Calculated properties

Formula & Symmetry & System & observed & Method & Remark & ε(0) \\
\hline
K$_2$Li$_2$ZrTe$_4$ & C222 & - & - & GGA-PBEsol & - & 10.9 \\
BeZn3STe3 & R3m & - & - & GGA-PBEsol & doubtful & 10.7 \\
CaZn$_2$TeO$_6$ & R3 & - & - & GGA-PBEsol & - & 16.5 \\
KTlO2 & P63/mmc & on the lattice of KInO2 & - & r²SCAN & - & 10.5 \\
NiAs-type MgTe & - & (0001) biaxial strain, ε = +1% & unstrained MgTe (β, wurtzite, P63mc): static permittivity = 6.1 & r²SCAN & - & 19.2 \\
Sr$_2$ZrTiO$_6$ & C2/m & (001) biaxial strain, ε = +1.6% & - & GGA-PBEsol & - & 125.3 \\
RbMgAgTe$_2$ & I$\bar{4}$m2 & uniaxially strained by +1% along [001], zero transverse strain & - & GGA-PBEsol & - & 11.7 \\
Y$_2$SiMoO$_8$ & I$\bar{4}$ & - & - & GGA-PBEsol & - & 17.0 \\
InS & Pnnm & (100) biaxial strain, ε = -1% & - & r²SCAN & - & 13.1 \\
NbSbP2O10 & P4mm & - & - & GGA-PBEsol & - & 12.2 \\
chalcopyrite AgAlS$_2$ & I$\bar{4}$2d & under an applied pressure of 0.5 GPa & - & r²SCAN & - & 7.6 \\
TaPtIn & F$\bar{4}$3m & - & - & GGA-PBEsol & doubtful & 27.7 \\
GaPS2TeSe & P1 & - & - & GGA-PBEsol & - & 12.0 \\
Ba$_2$SrPbSe$_4$ & P2/m & (001) plane strained biaxially by +2.25%, remaining dimensions unchanged & - & GGA-PBEsol & - & 26.7 \\
RbBrF$_2$ & R$\bar{3}$m & (0001) biaxial strain, ε = -0.75% & - & r²SCAN & - & 5.1 \\
Al2GeTe & I-42d & +0.75% shear strain between [100] and [001] & - & GGA-PBEsol & doubtful & 14.2 \\
Al$_4$Sb$_3$As & P$\bar{4}$3m & - & - & GGA-PBEsol & doubtful & 13.1 \\
bronze-phase TiO$_2$ & - & under uniaxial strain of +1% in the [010] direction & unstrained TiO2 (tetragonal): static permittivity = 100 (at 1 MHz) & GGA-PBEsol & - & 34.0 \\
SrPbSn2O6 & Imm2 & - & - & GGA-PBEsol & - & 44.7 \\
KLi$_2$AsS$_4$ & I$\bar{4}$2m & - & - & r²SCAN & - & 7.1 \\
LuSb2O4Cl & P4/mmm & ε_biax = +2.4% in the (100) plane & - & GGA-PBEsol & doubtful: two programs disagree under PBEsol & 45.7 \\
BiO$_2$ & C2/c & - & - & r²SCAN & - & 26.2 \\
YAgO$_2$ & P6$_3$/mmc & - & - & LDA+U & - & 10.4 \\
wolframite-type ScTaO$_4$ & - & - & - & GGA-PBEsol & - & 23.7 \\
Cs$_2$AuI & R$\bar{3}$m & - & - & GGA-PBEsol & - & 6.0 \\
SrPdF$_6$ & Fm$\bar{3}$m & (001) biaxial strain, ε = +3% & - & r2SCAN+D3(BJ) & - & 4.9 \\
ScAsSe$_3$ & P2$_1$/m & - & - & GGA-PBEsol & doubtful: differences from other cells or methods may come from unequal k-meshes, smearings or other settings & 53.8 \\
Sr$_2$TaNO$_3$ & Cmcm & - & - & r²SCAN & doubtful: two programs disagree under PBEsol & 88.7 \\
antiferroelectric KCN & - & - & KCN (Fm-3m): static permittivity = 6.15 (298 K, at 2 MHz) & DFT-LDA & - & 4.3 \\
Ba$_3$Sr$_3$As$_2$PBr$_3$ & Cm & - & - & GGA-PBEsol & doubtful & 14.0 \\
HfTiGe2O8 & I-4 & - & - & r2SCAN+D3(BJ)-ATM & - & 22.4 \\
Mg4ZnS2Se3 & Imm2 & -0.75% biaxial strain in the (001) plane & - & r²SCAN & - & 7.0 \\